Simulation summary

compound & space group & case & theory & remark & result \\
\hline
YNi4ZnSn2 & R-3m & - & SevenNet-0 (machine-learned potential) & - & enthalpy of formation -0.36 eV atom⁻¹ \\
tetragonal HfTiNiSi2(100) surface & I-4m2 & 5.7 Å thick layer & r2SCAN+rVV10 & - & surface energy per unit area 1.97 J m⁻² \\
RaCrS2 & - & slab model of the (001) surface, ca. 9 Å thick, in the ordered crystal's own setting, outermost S sites occupied by O & PBEsol & - & workfunction 1.63 eV \\
TiBi2 & Fddd & (010) surface, 5.1 Å film & HISS & - & theoretical bandgap 0.00 eV \\
orthorhombic La2NiSn4(010) surface & Amm2 & 4.5 Å thick layer & PBEsol & - & surface energy per unit area 1.07 J m⁻² \\
monoclinic Ag4Zn & C2/m & - & AM05 & - & lowest ω_opt(Γ) (< 0 if imaginary) 96.08 cm^-1 \\
Ca2LaAl9 & R-3m & Sr substituting for Ca, 1 in 8 & HSE06 & - & density of states N(E) averaged over approximately EF ± 0.4 eV 0.366 states/eV per atom \\
orthorhombic Cs2CuMnI5Cl & Fmm2 & - & HSE06 & - & magnetic moment 0.40 μB/atom \\
Nb4W3C3N4 & P3m1 & - & r2SCAN+rVV10 & - & density of states N(E) averaged over approximately EF ± 0.4 eV 0.181 states/eV per atom \\
trigonal BaOsFeO6(11-20) surface & P312 & 10.2 Å thick layer & PBEsol & doubtful & surface energy per unit area 0.70 J m⁻² \\
Ti2VC & P63/mmc & (11-20) surface, 7.3 Å film & HSE06 & doubtful: it includes the strain energy of another functional's geometry & surface energy per unit area 2.09 J m⁻² \\
PdNiGe & P-62m & - & r2SCAN & - & enthalpy of formation -0.40 eV atom⁻¹ \\
tetragonal Ru6NiCu2Al5 & P4mm & iron atom occupying a ruthenium lattice site (FeRu) (site 3 of 6), x_Fe = 16.7% & r2SCAN & doubtful: the cells may be in different spin or electronic states, so their differences needn't come from the stated change & average distance from the impurity site to the 8 nearest atoms 2.550 Å; relative change in volume per atom -0.066 % \\
orthorhombic TiTaB3 & Cmcm & - & r2SCAN & - & lattice parameter a 3.258 Å; lattice parameter b 19.20 Å; cell parameter along the c axis 3.077 Å \\
Cu6InO8 & Fm-3m & Cd substituting for In, 1 in 4 & r2SCAN & - & lattice parameter a 9.132 Å; average distance from the impurity site to the 8 nearest atoms 2.319 Å; relative change in volume per atom 0.070 % \\
orthorhombic Ti12InSn3 & Pmmm & neutral vacancy on the titanium sublattice (VTi) (site 4 of 5), 32-atom cell, chemical potentials of the pure elements & PBEsol & - & E_form 1.88 eV \\